At the r2SCAN level, Co2CuGe3 (space group P21/c) shows an energy of formation of -0.01 eV per atom.

According to r2SCAN, the (101) surface plane of tungsten digermanide (space group I4/mmm) has a work function of 4.93 eV.